DFT results

Calculations on YSc2Al3N6 (P2/m) with DFT-HSE06 (remark: doubtful: it includes the strain energy of another functional's geometry) yield an E_mix (ref. YSc5N6 and YAl5N6, both P2/m) of 160.2 meV atom⁻¹.
Calculations on yttrium scandium aluminum nitride (YScAl4N6) (Pm) with DFT-r2SCAN (remark: doubtful: it includes the strain energy of another functional's geometry) yield an E_mix (ref. YSc5N6 and YAl5N6, both P2/m) of 98.58 meV atom⁻¹.